First-principles data

DFT-PBEsol gives a Pd substitutional on Pt (4-fold site) in YPt4Ga2Al (R-3m) (1 in every 16 substituted) a substitution energy E_sub of 0.41 eV. PBEsol+DMFT gives a Mn substitutional on Ti (site 2 of 2) in Ti2Ir2Co2ZnGa (P-4m2) (1 in every 8 substituted) a largest screened d-shell local moment in the paramagnetic phase of 3.410 μ_B and a max. instantaneous d moment of 3.597 μ_B. DFT-HSE06 gives the (100) surface of MoCoNi2 (I4/mmm) (3.5 Å film) a calculated energy gap of 0.00 eV. DFT-HSE06 gives the (110) surface of MoPt2Ag (P4/mmm) (7.9 Å film) an electronic density of states near the Fermi level (within about 0.2 eV) of 0.504 states/eV per atom. DFT-r2SCAN predicts that the (110) surface of Sc4AgZn5 (P4/mmm) (thickness t = 4.6 Å) has a surface energy per unit area of 1.27 J m-2. r2SCAN+D3(BJ)+SOC predicts that a neutral Pt-on-Sn antisite in TiPt6Sn (P4/mmm) (vs. pure elements, 32 atoms/cell) (remark: doubtful: it includes the strain energy of another functional's geometry) has a defect formation enthalpy ΔH_f of 1.52 eV. DFT-PBEsol gives WSi2O6 (C2/c) a calculated lowest direct bandgap of 0.182 eV. optB88-vdW predicts that a neutral Ag-on-Pt antisite (site 4 of 4) in Y2Pt9Ag (P4/mmm) (vs. pure elements, 24 atoms/cell) (remark: doubtful: it includes the strain energy of another functional's geometry) has a defect formation enthalpy ΔH_f of 0.37 eV. SevenNet-l3i5 (machine-learned potential) predicts that MnAuAg (I4mm) (remark: without LO-TO splitting) has a highest-frequency Γ mode without LO–TO splitting of 159 1/cm. DFT-r2SCAN gives Mg5IrPt4 (P4/mmm) (remark: doubtful) an electronic density of states near the Fermi level (within about 0.4 eV) of 0.332 states/eV per atom. DFT-HSE06 predicts that the (100) surface of In4AlP4As (I-4m2) (thickness t = 6.2 Å) (remark: doubtful: it includes the strain energy of another functional's geometry) has a surface energy per unit area of 0.75 J m-2. DFT-PBEsol gives Fe6CoPt2Ni (P4mm) an electronic density of states near the Fermi level (within about 0.4 eV) of 0.912 states/eV per atom, a spin polarization near the Fermi level of -37.90 % and a maximum local spin moment of 2.953 μ_B. rVV10 predicts that N substituting for O (site 1 of 4) in MgSn2ZnO4 (Pm) (1 in 16) has a calculated largest E_g near the Fermi energy of 1.381 eV and a calculated energy separation between the highest filled and lowest empty states of 0.067 eV. DFT-HSE06 gives the (010) surface of Mg2La3Au3Sn (Amm2) (19.6 Å film) a work function Φ of 3.04 eV. r2SCAN+SOC predicts that SrMgInAl2 (Imm2) has an electronic density of states near the Fermi level (within about 0.4 eV) of 0.267 states/eV per atom. BEEF-vdW predicts that the (100) surface of Hf2MoZn2 (Cmmm) (thickness t = 5.4 Å) (remark: doubtful: it includes the strain energy of another functional's geometry) has a surface energy per unit area of 1.73 J m-2.